Simulation summary

La3AgSiS7 (No. 173) by r2SCAN+rVV10 → density 4.72 g/cm³, energy above competing phases -34 meV/atom, cohesive energy 5.40 eV/atom
Al35ZrN36 (No. 156) by r2SCAN meta-GGA → density 3.37 g/cm³, energy above competing phases 49 meV/atom, cohesive energy 5.81 eV/atom